Simulation summary

| Formula | Symmetry | System | Functional | Remark | Result |
|---|---|---|---|---|---|
| Cu2ZnSnSeS3 | Cm | - | MACE-MPA-0 (machine-learned potential) | - | speed of sound (shear waves, polycrystal) 2.212 km s⁻¹; Debye characteristic temperature from elastic data 266.8 K |
| Au2CdSiSe2Te2 | Fmm2 | - | HSE06 | - | heat of formation -0.2 eV/atom |
| palladium(IV) oxide | P-3m1 | - | r2SCAN+D3(BJ) | doubtful: two programs disagree under rev-vdW-DF2 | c-axis lattice thermal conductivity at 300 K 6.166 W/(m·K) |
| SrCaRh2Ge2 | P4mm | - | PET-OMat-S (machine-learned potential) | - | arithmetic mean of the Voigt and Reuss shear moduli 32.53 GPa; Hill Young's modulus EH 79.43 GPa; single-crystal elastic constant C11 126.9 GPa; single-crystal elastic constant C12 38.77 GPa; single-crystal elastic constant C13 33.95 GPa; single-crystal elastic constant C33 39.07 GPa |
| Li2Ga2S3Se | R3m | - | r2SCAN+D3(BJ) | - | average volume per atom 20 Å³ per atom |
| Ba4BiTe2Br | I4/mmm | - | GAM | doubtful | static εr 17 |
| AgCuIn4 | P4/mmm | - | PBEsol | - | average volume per atom 22 Å³ per atom |
| SnHgS2 | P3m1 | - | WC | - | calculated lowest direct bandgap 0.983 eV |
| ZnWF6 | P312 | - | MS-PBEl | doubtful: a missing or small moment may come from starting with too little spin, or none | DOS near EF (about ±0.2 eV) 1.795 states/eV per atom |
| Ga4C3 | R-3m | +1.6% biaxial strain in the (0001) plane | HISS | - | calculated lowest direct bandgap 2.660 eV; strain energy Es 8.506 meV atom⁻¹; average in-plane normal stress (+ tensile, − compressive) 6.837 GPa |
| RbLiBr2 | Immm | at 1.5 GPa | DD-RSH-CAM | - | calculated lowest direct bandgap 7.394 eV |
| Li2MgHgF6 | R3 | - | MACE-MPA-0 (machine-learned potential) | - | average volume per atom 12 Å³ per atom |
| InAl2PAs2 | I-4m2 | -2% uniaxial strain along [110] | PBEsol | - | strain energy Es 1.929 meV atom⁻¹; uniaxial stress σ (positive in tension) -1.265 GPa |
| CdZn4Se4Te | R3m | -1.6% biaxial strain in the (11-20) plane | r²SCAN | - | strain energy Es 4.379 meV atom⁻¹; average in-plane normal stress (+ tensile, − compressive) -1.762 GPa |
| L12 TaIr3 | Pm-3m | - | PET-MAD-S 1.6 (machine-learned potential) | - | lowest ω_opt(Γ) (< 0 if imaginary) 134.4 1/cm |
| ScCu2Sn3 | P6/mmm | - | r²SCAN | without LO-TO splitting | highest phonon wavenumber at q = 0 (without LO–TO splitting) 207 1/cm |